DFT results

r2SCAN+rVV10 run on BaSn3S4 (space group Pm), Sn-119 Mossbauer data finished: ⟨δ⟩ relative to CaSnO3 or SnO2 = 3.14 mm/s
r2SCAN run on CaIr4Sn6 (space group I-42m), Sn-119 Mossbauer data finished: ⟨δ⟩ relative to CaSnO3 or SnO2 = 1.75 mm/s
r2SCAN run on La2Au3Sn6 (space group Cmcm), Sn-119 Mossbauer data finished: ⟨δ⟩ relative to CaSnO3 or SnO2 = 2.08 mm/s
r2SCAN+rVV10 run on CdSn2O2BrCl (space group Cm), Sn-119 Mossbauer data finished: ⟨δ⟩ relative to CaSnO3 or SnO2 = 3.31 mm/s
r2SCAN run on La2Ir3Sn5 (space group Cmc21), 119Sn Mössbauer spectrum finished: ⟨δ⟩ relative to CaSnO3 or SnO2 = 1.82 mm/s
r2SCAN run on Ca2MgAu4Sn3 (space group P-4m2), 119Sn Mössbauer spectrum finished: ⟨δ⟩ relative to CaSnO3 or SnO2 = 1.79 mm/s
r2SCAN run on Ti12AlSn3 (space group Pmmm), 119Sn Mössbauer spectrum finished: ⟨δ⟩ relative to CaSnO3 or SnO2 = 1.49 mm/s
r2SCAN run on Zr2NiPtSn2 (space group Pm), Sn-119 Mossbauer data finished: ⟨δ⟩ relative to CaSnO3 or SnO2 = 1.50 mm/s
r2SCAN run on Y3Al2Sn4 (space group C2/m), Sn-119 Mossbauer data finished: ⟨δ⟩ relative to CaSnO3 or SnO2 = 2.00 mm/s
r2SCAN run on Ba2Ga2Sn3 (space group C2/m), Sn-119 Mossbauer data finished: ⟨δ⟩ relative to CaSnO3 or SnO2 = 2.24 mm/s
r2SCAN run on Sr2Mg4Sn3Bi (space group P-4m2), Sn-119 Mossbauer data finished: ⟨δ⟩ relative to CaSnO3 or SnO2 = 1.96 mm/s
r2SCAN run on HfPt12Sn3 (space group P4/mmm), 119Sn Mössbauer spectrum finished: ⟨δ⟩ relative to CaSnO3 or SnO2 = 1.42 mm/s
r2SCAN run on Ba2Au3Sn4Bi (space group P-4m2), Sn-119 Mossbauer data finished: ⟨δ⟩ relative to CaSnO3 or SnO2 = 2.21 mm/s
r2SCAN run on Y3Cu6Sn5 (space group Immm), Sn-119 Mossbauer data finished: ⟨δ⟩ relative to CaSnO3 or SnO2 = 1.69 mm/s
r2SCAN+rVV10 run on In4Sn3Bi2 (space group C2/m), Sn-119 Mossbauer data finished: ⟨δ⟩ relative to CaSnO3 or SnO2 = 2.59 mm/s
r2SCAN run on Ca4ScSn3 (space group I4/mcm), 119Sn Mössbauer spectrum finished: ⟨δ⟩ relative to CaSnO3 or SnO2 = 1.84 mm/s